Computed values

DFT-r2SCAN gives a (11-20)-oriented trigonal CaScCu2Ge2 surface (P-3m1, no. 164) (6.3 Å film) a surface energy of 1.44 J/m². DFT-HSE06 predicts that a (110)-oriented cubic OsAl surface (Pm-3m, no. 221) (6.4 Å film) (remark: doubtful: it includes the strain energy of another functional's geometry) has a surface energy of 2.67 J/m². r²SCAN+SOC predicts that a (10-10)-oriented trigonal Y2ZrZn3 surface (P-3m1, no. 164) (4.2 Å film) (remark: doubtful: it includes the strain energy of another functional's geometry) has a surface energy of 1.32 J/m². DFT-PBEsol predicts that the (100) surface of WMnNi2 (I4/mmm) (5.3 Å film) has a surface energy of 2.94 J/m². SevenNet-0 (machine-learned potential) predicts that a (001)-oriented monoclinic K2IrCl2Br4 surface (C2/m, no. 12) (5.8 Å film) has a surface energy of 0.05 J/m². PET-OMAD-S (machine-learned potential) predicts that the (11-20) surface of Mo4GaGeC2 (P-6m2) (6.2 Å film) has a surface energy of 2.29 J/m². SOGGA predicts that a (001)-oriented monoclinic gallium tantalate surface (C2/m, no. 12) (6.4 Å film) has a surface energy of 0.53 J/m². optB88-vdW gives a (100)-oriented orthorhombic SrAuP surface (Immm, no. 71) (6.4 Å film) (remark: doubtful: it includes the strain energy of another functional's geometry) a surface energy of 1.10 J/m². DFT-PBEsol gives a (100)-oriented orthorhombic MnFe3Co surface (Imm2, no. 44) (3.6 Å film) (remark: doubtful) a surface energy of 3.18 J/m². DFT-PBEsol predicts that a (100)-oriented tetragonal Cs2TlCl5 surface (I4mm, no. 107) (7.7 Å film) has a surface energy of 0.09 J/m². PET-OMAD-S (machine-learned potential) gives the (100) surface of HfCuSi2 (P4/nmm) (9.1 Å film) a surface energy of 2.07 J/m². PET-OMat-S (machine-learned potential) predicts that a (010)-oriented monoclinic Pb3Zn2S2Te3 surface (Cm, no. 8) (4.1 Å film) has a surface energy of 0.15 J/m². EAM (force field) gives a (0001)-oriented hexagonal Mg3Zr4 surface (P6_3/m, no. 176) (12.4 Å film) a surface energy of 1.22 J/m². BEEF-vdW predicts that the (001) surface of Mg2Ni4C (I41/amd) (5.6 Å film) (remark: doubtful: it includes the strain energy of another functional's geometry) has a surface energy of 1.40 J/m². HISS predicts that a (010)-oriented monoclinic ZrNbNiP surface (P2_1/m, no. 11) (3.6 Å film) (remark: doubtful: it includes the strain energy of another functional's geometry) has a surface energy of 2.44 J/m². DFT-r2SCAN predicts that a (10-10)-oriented hexagonal Ca3NiIn3Ge2 surface (P-62m, no. 189) (6.3 Å film) has a surface energy of 1.04 J/m².